Computed values

| Crystal | Space group | Case | Method | Maximum principal long-wavelength index of refraction | Single-oscillator energy E0 [eV] |
|---|---|---|---|---|---|
| SrLaAl3O7 | Cmm2 | - | r2SCAN with the gap of HSE06, with independent particles | 1.74 | 11.4 |
| CaLaAlO4 | No. 63 | - | r2SCAN with the gap of HSE06, with independent particles | 1.96 | 10.6 |
| CaBi2Te4 | R-3m | - | r2SCAN with the gap of HSE06, with independent particles | 3.66 | 3.1 |
| cubic BTO | - | - | r2SCAN with the gap of HSE06, with independent particles | 2.31 | 6.9 |
| ferroelectric lithium tantalate | - | - | r2SCAN with the gap of HSE06, with independent particles | 2.09 | 8.8 |
| ordered Sn0.25Si0.75O2 | No. 154 | - | r2SCAN with the gap of HSE06, with independent particles | 1.56 | 12.6 |
| Sr6Nb2O11 | P1 | - | r2SCAN with the gap of HSE06, with independent particles | 1.94 | 9.3 |
| Ra4Al2O7 | No. 14 | - | r2SCAN with the gap of HSE06, with independent particles | 1.87 | 10.1 |
| Mg2Si | Fm-3m | gap: G0W0 | r2SCAN with the gap of G0W0@r2SCAN, with independent particles | 3.56 | 3.5 |
| ScInTe3 | R3m | - | r2SCAN with the gap of HSE06, with independent particles | 3.07 | 3.5 |
| Sr3MgTa2O9 (strontium magnesium tantalate) | No. 164 | gap: own | r2SCAN, with independent particles | 2.06 | 8.2 |
| Zn2SiTe4 | No. 82 | - | r2SCAN+rVV10 with the gap of HSE06, with independent particles | 2.97 | 4.4 |
| BaZr(BO3)2 | R-3c | - | r2SCAN with the gap of HSE06, with independent particles | 1.80 | 11.0 |
| Sr3Sc4O9 | No. 146 | - | r2SCAN with the gap of HSE06, with independent particles | 1.97 | 9.2 |
| K2AuBi | No. 63 | gap: G0W0 | r2SCAN+rVV10 with the gap of G0W0@r2SCAN, with independent particles | 3.12 | 3.3 |
| Bi3MoO7 | No. 5 | - | r2SCAN with the gap of HSE06, with independent particles | 2.68 | 4.1 |
| CaBiTaO5 | No. 61 | - | r2SCAN with the gap of HSE06, with independent particles | 2.10 | 8.2 |
| Ag2CdGeO4 | No. 31 | - | r2SCAN with the gap of HSE06, with independent particles | 2.14 | 4.4 |
| Ca2YNbO6 | No. 14 | - | r2SCAN with the gap of HSE06, with independent particles | 2.02 | 9.0 |
| Rb2Sc2In2O7 | No. 162 | - | r2SCAN with the gap of HSE06, with independent particles | 1.91 | 8.7 |
| La2Be2O5 (lanthanum beryllate) | No. 15 | - | r2SCAN with the gap of HSE06, with independent particles | 2.01 | 10.6 |
| Al2Mo3O12 (aluminum molybdate) | No. 60 | - | r2SCAN with the gap of HSE06, with independent particles | 1.89 | 8.5 |
| Bi2Mg4O9 | No. 165 | - | r2SCAN with the gap of HSE06, with independent particles | 2.09 | 6.4 |
| Ba3TiO5 | No. 140 | - | r2SCAN with the gap of HSE06, with independent particles | 1.96 | 9.4 |